{"formula": "wurtzite GaN", "sg": "P63mc", "case": "Ge on Ga's site next to a vacancy of N, charge +1, spin 1/2, about C3v symmetry, nucleus: Ga with 4 N at 1.94 to 1.97 Å, 3.18 Å from the atom with the most spin, mean of 6 alike", "xc": "HSE06", "quadrupole coupling eQVzz/h of ⁶⁹Ga [MHz]": 8.32, "field-gradient asymmetry η": 0.63, "net spin on the atom (in its Voronoi cell) [electrons]": 0.000, "net s spin on the atom (in its PAW sphere) [electrons]": -0.001, "net p spin on the atom (in its PAW sphere) [electrons]": -0.001}
{"formula": "amorphous mixed oxide of indium, gallium and zinc in the atomic proportions 5:1:6", "case": "Zn atom (bonded to 4 O at 1.88 to 2.09 Å), pristine, quenched model 6", "xc": "HSE06 on r²SCAN geometries", "remark": "such values missed their lab check; a learned potential made the glass", "quadrupole coupling C_Q of ⁶⁷Zn [MHz]": -27.3}
{"formula": "adsorbed Pd5 cluster on the basal plane of monolayer 1T-HfS2", "case": "lowest-lying isomer found, unreacted with the support", "xc": "PBEsol", "remark": "the same calculation in r2SCAN+rVV10 missed its lab check; rests on an intact structure that is metastable against reacting with the surface", "energy to split into adsorbed clusters of 3 and 2 atoms [eV]": -0.05}
{"formula": "α-cristobalite SiO2(101) surface with 4.9 single silanol groups per nm²", "case": "gain peak (mostly the bend of CH bonded to two C and Hf) in the infrared difference spectrum (after less before, reacting groups only, field normal to the surface, 20 cm-1 line width) of the step O-H* + HfCp2Cl2 → O-Hf(C5H5)2Cl* + HCl, cell covering 1.6 square nanometres", "xc": "r²SCAN+rVV10", "remark": "not checked against measurements; the product may have lower forms", "infrared intensity gained (per cell, as that of one line of the same height) [km/mol]": 2.7}
{"formula": "carbon", "sg": "Fd-3m", "case": "pair made of interstitial C and H at an interstitial site, charge 0, Cs symmetry, local vibrational mode: the 2nd highest of 7, shared by the defect's C and H", "xc": "r²SCAN", "isotope shift of the harmonic wavenumber (D in place of the defect's H) [cm-1]": -14.5, "harmonic H/D wavenumber ratio (D in place of the defect's H)": 1.008, "isotope shift of the harmonic wavenumber (¹³C in place of ¹²C at the defect's C) [cm-1]": -18.3, "isotope shift of the harmonic wavenumber (¹³C in place of ¹²C at a C 1.31 Å from the defect's C) [cm-1]": -27.7}
{"formula": "zinc-blende gallium arsenide", "sg": "F-43m", "case": "Co at an interstitial site, charge state +1, 2 unpaired electrons", "xc": "PBEsol", "on-site force constant of Co (in any direction) [eV/Å²]": 2.4}
{"formula": "gaseous WCl5(NHtBu)", "case": "name: (tert-butylamido)pentachlorotungsten", "xc": "ωB97X-D3(BJ)", "zero-point energy [eV]": 3.983}
{"formula": "amorphous GeS2", "case": "one Xe atom, at one cell's bottleneck, centred 2.59 Å from the nearest atom of the undisturbed glass, closest contact Xe to S 3.30 Å", "xc": "PBE0-D3(BJ) on r²SCAN+rVV10 geometries", "remark": "not checked against measurements; a learned potential made the glass; the top is approximate, as no saddle converged", "barrier to permeation (highest point of the easiest path through the glass, relative to the free gas) [eV]": 0.60, "barrier to diffusion (highest point of the easiest path through the glass, relative to the lowest site) [eV]": 0.76}